Au2Zn3Ga3 (R32) by SG4 → density of states within about 0.2 eV of the Fermi level 0.186 states/eV per atom
AuSbTe2 (Cmmm) by vdW-DF3-opt1 → density of states within about 0.2 eV of the Fermi level 0.488 states/eV per atom
ZrNiBi (Cmcm) by vdW-DF-cx → density of states within about 0.2 eV of the Fermi level 0.598 states/eV per atom
B20 chromium monogermanide (P213), at 9 GPa by optB86b-vdW → density of states within about 0.2 eV of the Fermi level 1.024 states/eV per atom, spin polarisation near the Fermi level 16.91 %, largest spin moment on one atom 0.524 μB
antiperovskite La3InN (Pm-3m), biaxially strained by +4.5% in the (001) plane by vdW-DF-cx → density of states within about 0.2 eV of the Fermi level 0.549 states/eV per atom, energy relative to the unstrained cell 46.37 meV/atom, mean in-plane stress, positive in tension 5.715 GPa
Cd2SeTe (Pmmn) by DFT (LDA) → density of states within about 0.2 eV of the Fermi level 0.377 states/eV per atom
NbF4 (I4/mmm) by DFT-r2SCAN → density of states within about 0.2 eV of the Fermi level 0.409 states/eV per atom
Ti2VMo2 (R-3m) by MS2 → density of states within about 0.2 eV of the Fermi level 1.282 states/eV per atom
BaCuZn3 (Pm-3m) by LAK → density of states within about 0.2 eV of the Fermi level 0.557 states/eV per atom
Zn2GeAs3 (Cm), lattice fixed to that of Zn2SnAs3 by DFT-r2SCAN → density of states within about 0.2 eV of the Fermi level 0.454 states/eV per atom
KZrTe2 (R3m) by DFT-HSE06 → density of states within about 0.2 eV of the Fermi level 0.483 states/eV per atom, mean Fermi velocity 4.716 10⁵ m/s
Zr2Ir2GaAl (P-6m2) by DFT-r2SCAN → density of states within about 0.2 eV of the Fermi level 0.614 states/eV per atom
NbSn2S6 (C2/m), uniaxial strain ε = +1.5% along [001] by rev-vdW-DF2 → density of states within about 0.2 eV of the Fermi level 0.224 states/eV per atom, energy relative to the unstrained cell 0.428 meV/atom, uniaxial stress, positive in tension 0.507 GPa
Sc4AgHg2In (R-3m) by DFT-PBEsol → density of states within about 0.2 eV of the Fermi level 1.102 states/eV per atom
Ag4Pt3 (Imm2) by GAM → density of states within about 0.2 eV of the Fermi level 0.559 states/eV per atom
TaAg5Zn4 (P4/mmm) by DFT-r2SCAN → density of states within about 0.2 eV of the Fermi level 0.353 states/eV per atom
SrCuMnGe2 (I-4m2) by DFT-PBEsol → density of states within about 0.2 eV of the Fermi level 0.521 states/eV per atom, spin polarisation near the Fermi level -3.96 %, largest spin moment on one atom 3.189 μB, magnetocrystalline anisotropy (positive for an easy axis) -0.007 meV/atom, magnetocrystalline anisotropy per volume (positive for an easy axis) -0.064 MJ/m³, orbital moment of the most magnetic element 0.013 μB
W2CoPd4Cu (P4/mmm) by DFT-r2SCAN → density of states within about 0.2 eV of the Fermi level 1.009 states/eV per atom, spin polarisation near the Fermi level 47.70 %, largest spin moment on one atom 1.748 μB
RuZn7 (Fm-3m), uniaxial strain ε = +2% along [001] by DFT-HSE06 → density of states within about 0.2 eV of the Fermi level 0.329 states/eV per atom
LuPt2Al2 (P4/nmm) by r²SCAN+SOC (remark: doubtful) → density of states within about 0.2 eV of the Fermi level 0.425 states/eV per atom
Ta5Pb2C3 (R-3m) by SG4 → density of states within about 0.2 eV of the Fermi level 0.470 states/eV per atom
TiAg (P4/mmm) by r²SCAN-L → density of states within about 0.2 eV of the Fermi level 1.296 states/eV per atom, mean Fermi velocity 3.701 10⁵ m/s
Y5C (R-3m), uniaxial strain ε = -1.2% along [1-100] by DFT-r2SCAN → density of states within about 0.2 eV of the Fermi level 1.105 states/eV per atom, energy relative to the unstrained cell 1.048 meV/atom, uniaxial stress, positive in tension -0.968 GPa
ZrInAl2 (P4/mmm) by DFT-r2SCAN → density of states within about 0.2 eV of the Fermi level 0.486 states/eV per atom, shear modulus (Hill average) 49.73 GPa, Young's modulus (Hill average) 128.0 GPa, elastic constant C11 149.5 GPa, elastic constant C12 94.20 GPa, elastic constant C13 59.88 GPa